## PtBi2 (#139), (100) surface plane, thickness t = 6.8 Å
PBE results
work function φ: 4.34 eV

## Au2Cu3 (#12)
PBEsol results
minimum nearest-neighbour distance: 2.572 angstrom

## CaCd2Sb2 (#164), (10-11) surface plane, thickness t = 14.2 Å
HSE06@PBE results
calculated Eg^dir: 1.142 eV

## Cs3LaLu2S6 (#12)
PBEsol results
remark: doubtful
effective mass of electrons: 0.48 m_0

## TiMoS3Te (#156), neutral vacant sulfur site (site 1 of 3), 24 atoms per supercell
PBE+D3(BJ) results
average outward breathing displacement of the defect's nearest neighbours: 0.262 angstrom
maximum host-atom displacement: 0.762 angstrom

## ordered In0.8Al0.2P0.4As0.6 (#8)
r²SCAN results
cell volume per atom: 26.1 Å^3/atom

## SnC3Si12 (#119)
LDA results
formation energy: 0.34 eV/atom

## Si4Ge3Sn (P3m1), neutral Sn vacancy, 32-atom cell, from the pure elements
MACE-MPA-0 (machine-learned potential) results
formation energy: 1.13 eV